* lanthanum(III) selenide in P-3m1, No. 164: OFR2 volume 29.1 Å^3/atom
* Mn3Pb in P4mm: HSE06 hybrid DFT calculated band gap 0.00 eV
* ScInTe2 in P63/mmc: DFT-LDA volume 28.4 Å^3/atom
* FrLiHgTeSe in C222<sub>1</sub>, No. 20: PET-MAD-S 1.6 (machine-learned potential) volume 33.0 Å^3/atom